r2SCAN gives Cd substituting for Ga in Ti4GaN2 [Cmcm] (1 in 6) a lattice constant a of 3.115 Å, a lattice constant b of 10.39 Å, a lattice constant c of 10.79 Å, a mean distance from the doped site to its 6 nearest neighbours of 2.655 Å and a change in volume per atom of 1.007 %.
r2SCAN gives a substitutional gallium impurity at the zinc site (Ga_Zn) (site 1 of 3) in Sr2Ag3Zn4Sn [C222] (1 in 12) a lattice constant a of 6.264 Å, a lattice constant b of 6.320 Å, a lattice constant c of 11.18 Å, a mean distance from the doped site to its 4 nearest neighbours of 2.635 Å and a change in volume per atom of 0.007 %.
HSE06 predicts that a substitutional manganese impurity at the chromium site (Mn_Cr) in Rb3CrO8 [I-42m] (1 in 4) has a lattice constant a of 7.027 Å, a lattice constant c of 7.959 Å, a mean distance from the doped site to its 8 nearest neighbours of 1.985 Å and a change in volume per atom of 0.690 %.
As measured, TaB2 (hexagonal, P6/mmm) has a density of 12.54 g/cm³ (theoretical density). r2SCAN gives TaB2 [I41/amd] a lattice constant a of 3.191 Å, a lattice constant c of 10.73 Å, a density of 12.32 g/cm³, a mean distance to the nearest neighbour of 1.988 Å and a shortest distance between two atoms of 1.783 Å.
r2SCAN predicts that CaRu2Ga3 [Cmcm] has a lattice constant a of 9.626 Å, a lattice constant b of 7.770 Å and a lattice constant c of 5.786 Å.
r2SCAN gives Sr2Au4Ge3Sb [C222] a lattice constant a of 6.406 Å, a lattice constant b of 6.407 Å and a lattice constant c of 11.01 Å.
PBEsol gives Se substituting for Te in Sn3AsTe2 [P-1] (1 in 12) a lattice constant a of 6.018 Å, a lattice constant b of 7.524 Å, a lattice constant c of 8.500 Å, a mean distance from the doped site to its 6 nearest neighbours of 3.028 Å and a change in volume per atom of -0.840 %.
r2SCAN gives a substitutional titanium impurity at the arsenic site (Ti_As) in BaZrAs2O8 [P-3] (1 in 6) a lattice constant a of 5.404 Å, a lattice constant c of 7.567 Å, a mean distance from the doped site to its 4 nearest neighbours of 1.806 Å and a change in volume per atom of 1.697 %.
r2SCAN gives a substitutional zinc impurity at the aluminum site (Zn_Al) (site 1 of 3) in CuAl5 [P4/mmm] (1 in 20) a lattice constant a of 2.797 Å, a lattice constant c of 11.51 Å, a mean distance from the doped site to its 12 nearest neighbours of 2.821 Å and a change in volume per atom of -0.412 %.
r2SCAN predicts that Ge substituting for Al (site 1 of 6) in In2Al6As7Sb [P3m1] (1 in 18) has a lattice constant a of 4.119 Å, a lattice constant c of 27.24 Å, a mean distance from the doped site to its 4 nearest neighbours of 2.590 Å and a change in volume per atom of 0.304 %.
r2SCAN gives As substituting for Ga (site 1 of 2) in hexagonal Ga2S3 [P61] (1 in 12) a lattice constant a of 6.450 Å, a lattice constant c of 18.55 Å, a mean distance from the doped site to its 4 nearest neighbours of 2.452 Å and a change in volume per atom of 1.210 %.
PBEsol predicts that a substitutional zinc impurity at the thallium site (Zn_Tl) in TlTaF6 [R-3] (1 in 4) has a lattice constant a of 6.073 Å, a lattice constant c of 16.15 Å, a mean distance from the doped site to its 6 nearest neighbours of 2.603 Å and a change in volume per atom of -5.809 %.
PBEsol gives Ir3Zn [P-6m2] a lattice constant a of 2.724 Å, a lattice constant c of 8.667 Å, a density of 19.14 g/cm³, a mean distance to the nearest neighbour of 2.665 Å and a shortest distance between two atoms of 2.652 Å.
PBEsol predicts that YAuAgGa [Imm2] has a lattice constant a of 4.748 Å, a lattice constant b of 4.765 Å, a lattice constant c of 6.726 Å, a density of 10.11 g/cm³, a mean distance to the nearest neighbour of 2.906 Å and a mean distance from Ga to its 8 nearest neighbours of 2.913 Å.
PBEsol gives In substituting for Y in YB4 [P4/mbm] (1 in 8) a lattice constant a of 7.065 Å, a lattice constant c of 4.025 Å and a change in volume per atom of 0.926 %.
r2SCAN+D3(BJ) gives a substitutional bromine impurity at the selenium site (Br_Se) in HfSnS3Se [P-1] (1 in 4) a lattice constant a of 3.662 Å, a lattice constant b of 6.349 Å, a lattice constant c of 12.59 Å, a mean distance from the doped site to its 3 nearest neighbours of 2.777 Å and a change in volume per atom of -0.269 %.
HSE06 predicts that CsLiMgS2 [I-4m2] has a lattice constant a of 4.193 Å, a lattice constant c of 14.20 Å, a density of 3.036 g/cm³, a mean distance to the nearest neighbour of 2.714 Å and a shortest distance between two atoms of 2.460 Å.
r2SCAN predicts that TiSi7C8 [Cm] has a lattice constant a of 21.12 Å, a lattice constant b of 3.103 Å and a lattice constant c of 5.388 Å.
r2SCAN gives Te substituting for I in TlBr2I [P63/mmc] (1 in 8) a lattice constant a of 5.178 Å, a lattice constant c of 16.58 Å, a mean distance from the doped site to its 2 nearest neighbours of 2.741 Å and a change in volume per atom of -3.126 %.
r2SCAN gives La6RhTe2 [P-62m] a lattice constant a of 8.867 Å and a lattice constant c of 4.078 Å.
PBEsol gives Zr3Ti2Ag [P4/mmm] a lattice constant a of 3.064 Å, a lattice constant c of 12.41 Å, a density of 6.803 g/cm³, a mean distance to the nearest neighbour of 2.976 Å and a mean distance from Ti to its 12 nearest neighbours of 3.009 Å.
r2SCAN+rVV10 predicts that a substitutional palladium impurity at the molybdenum site (Pd_Mo) in alpha-molybdic anhydride [Pnma] (12.5% Pd) has a lattice constant a of 13.75 Å, a lattice constant b of 3.692 Å, a lattice constant c of 3.886 Å, a mean distance from the doped site to its 4 nearest neighbours of 1.935 Å and a change in volume per atom of -0.229 %.
PBEsol predicts that a (110)-oriented film of Zr5In3 (about 8 Å thick ({101} on the underlying tetragonal axes)) has a lattice constant a of 5.246 Å, a lattice constant b of 12.91 Å, a mean distance to the nearest neighbour of 3.010 Å and a height between the outermost atoms of 5.351 Å.
HSE06+D3 predicts that Sr2CaI6 [C2/m] has a lattice constant a of 19.73 Å, a lattice constant b of 4.702 Å, a lattice constant c of 9.032 Å, a density of 3.923 g/cm³, a mean distance to the nearest neighbour of 3.212 Å and a β of the conventional cell of 99.34 °.
r2SCAN predicts that a substitutional titanium impurity at the hafnium site (Ti_Hf) in YHfB4 [P-3m1] (1 in 9) has a lattice constant a of 3.193 Å, a lattice constant c of 7.369 Å, a mean distance from the doped site to its 12 nearest neighbours of 2.484 Å and a change in volume per atom of -0.680 %.
r2SCAN gives Zn substituting for In (site 1 of 2) in ScInAlN3 [P3m1] (1 in 6) a lattice constant a of 3.364 Å, a lattice constant c of 16.23 Å, a mean distance from the doped site to its 4 nearest neighbours of 2.008 Å and a change in volume per atom of -1.602 %.
r2SCAN predicts that a substitutional aluminum impurity at the mercury site (Al_Hg) (site 2 of 2) in Hg2GeTe4 [I-4] (1 in 10) has a lattice constant a of 6.210 Å, a lattice constant c of 12.14 Å, a mean distance from the doped site to its 4 nearest neighbours of 2.656 Å and a change in volume per atom of -0.424 %.
Experiment gives Cu2SiSe3 (β, monoclinic, Cc) a density of 5.15 g/cm³. r2SCAN predicts that Cu2SiSe3 [Imm2] has a lattice constant a of 3.888 Å, a lattice constant b of 11.55 Å, a lattice constant c of 5.535 Å, a density of 5.239 g/cm³, a mean distance to the nearest neighbour of 2.327 Å and a shortest distance between two atoms of 2.259 Å.
r2SCAN gives V substituting for Al in double perovskite Sr2AlTaO6 [Fm-3m] (1 in 4) a lattice constant a of 7.822 Å, a mean distance from the doped site to its 6 nearest neighbours of 1.956 Å and a change in volume per atom of 1.357 %.
r2SCAN gives In2GaAl3Sb6 [P1] a lattice constant a of 6.295 Å, a lattice constant b of 7.698 Å and a lattice constant c of 8.889 Å.
r2SCAN gives Ba2SrNBi [P4/mmm] a lattice constant a of 5.533 Å and a lattice constant c of 5.283 Å.
r2SCAN predicts that a substitutional selenium impurity at the arsenic site (Se_As) (site 3 of 3) in Sc6PAs5 [C2/m] (1 in 20) has a lattice constant a of 6.676 Å, a lattice constant b of 11.56 Å, a lattice constant c of 6.671 Å, a mean distance from the doped site to its 6 nearest neighbours of 2.781 Å and a change in volume per atom of 0.025 %.